DFT-r2SCAN predicts that Sr₃Hf₂O₇ (Ccce, No. 68) has a splitting of the top two valence bands of 0.00 eV.

r²SCAN+rVV10 predicts that Ba₃SnS₄ (Pmm2, No. 25) has a splitting of the top two valence bands of 1.17 eV.

r²SCAN+rVV10 predicts that RbBiGeS₄ (P2₁/c, No. 14) has a splitting of the top two valence bands of 0.00 eV.

r²SCAN+rVV10 predicts that Cs2Te5 (Cmcm) has a splitting of the top two valence bands of 0.20 eV.

r²SCAN+rVV10 predicts that CH₄BaN₆O₄ (P-1, No. 2) has a splitting of the top two valence bands of 0.06 eV.

r²SCAN+rVV10 gives K₂Ge₃Te₅ (C2/m, No. 12) a splitting of the top two valence bands of 0.24 eV.

r²SCAN+rVV10 predicts that La₂MgZnTe₅ (Cmc2₁, No. 36) has a splitting of the top two valence bands of 0.05 eV.

r²SCAN+rVV10 gives Tl₂Ge₂Se₅ (C2/c, No. 15) a splitting of the top two valence bands of 0.03 eV.

r²SCAN+rVV10 predicts that K₂YAcSe₄ (P2/m, No. 10) has a splitting of the top two valence bands of 0.01 eV.

DFT-r2SCAN gives TlUO₂(HSeO₃)(SeO₃) (P2₁/c, No. 14) a splitting of the top two valence bands of 0.00 eV.

DFT-r2SCAN predicts that Sr₂ZrO₂S₂ (I4/mmm, No. 139) has a splitting of the top two valence bands of 0.00 eV.

r²SCAN+rVV10 predicts that MgHg₂Se₂S (Cmc2₁, No. 36) has a splitting of the top two valence bands of 0.00 eV.

r²SCAN+rVV10 predicts that TbHoNCl₃ (C2/m, No. 12) has a splitting of the top two valence bands of 0.52 eV.

r²SCAN+rVV10 gives Sr₃SnTe₄ (P4/mmm, No. 123) a splitting of the top two valence bands of 1.10 eV.

r²SCAN+rVV10 gives Rb₅Cl₂F₃ (C2/m, No. 12) a splitting of the top two valence bands of 0.01 eV.

DFT-r2SCAN predicts that BaSiO3 (P21/c) has a splitting of the top two valence bands of 0.00 eV.

r²SCAN+rVV10 predicts that PbBiInCl₆ (P-31c, No. 163) has a splitting of the top two valence bands of 0.47 eV.

r²SCAN+rVV10 gives FrK2TaPo4 (I-42m) a splitting of the top two valence bands of 0.18 eV.

r²SCAN+rVV10 predicts that HfGeCl6 (P-31c) has a splitting of the top two valence bands of 0.00 eV.

r²SCAN+rVV10 gives CsAgHfSe3 (P21/m) a splitting of the top two valence bands of 0.31 eV.

DFT-r2SCAN predicts that YScO₂S (P2₁/m, No. 11) has a splitting of the top two valence bands of 0.22 eV.

DFT-r2SCAN gives Rb₃Ir₂H₉ (P6₃/mmc, No. 194) a splitting of the top two valence bands of 0.00 eV.

DFT-r2SCAN gives LiBi₂TaS₆ (R3, No. 146) a splitting of the top two valence bands of 0.33 eV.

r²SCAN+rVV10 predicts that K₃NaAu₂As₂ (Pm, No. 6) has a splitting of the top two valence bands of 0.32 eV.